Calculations on a Si dangling bond (backed by two C and one O) with added H near the interface of SiO2 on 3C-SiC(001) (0.8 Å into the 3C-SiC from interface 1) with HSE (remark: one site in one model) yield an integrated spin density in charge state 0 of 0.00 Bohr magnetons.

Calculations on an O vacancy with added 2 H near the interface of HfSiO4 on Si(001) (0.4 Å into the amorphous HfSiO4 from interface 1, the upper (001) face of Si against HfSiO4) with HSE (remark: one site in one model; the passivant doesn't stay bonded at the defect) yield an integrated spin density in charge state 0 of 0.00 Bohr magnetons.